Computed values

r2SCAN meta-GGA predicts that Ag2FeSnS4 (Fmm2, no. 42) has a net spin moment of 0.00 μB/atom.

HSE12s predicts that CoAgCu6 (P2/m) has a net spin moment of 0.25 μB/atom.

HSE06 hybrid DFT predicts that CrZn12 (Im-3) (on the lattice of CrAl12) has a net spin moment of 0.31 μB/atom.

HSE06+D3(BJ) gives MnFeSe2 (P-4m2) (+1.5% uniaxial strain along [001]) a net spin moment of 1.75 μB/atom.

rSCAN gives IrAl2BiO8 (Cmmm) a net spin moment of 0.16 μB/atom.

TM predicts that PtPd3Ni4 (I4/mmm) (-3% biaxial strain in the (001) plane) has a net spin moment of 0.53 μB/atom.

HSE06 hybrid DFT gives MnCr2O8 (P-3, no. 147) (moments aligned in the same direction) a net spin moment of 0.27 μB/atom.

vdW-DF-C09 gives HfVS3Te (P3m1) a net spin moment of 0.18 μB/atom.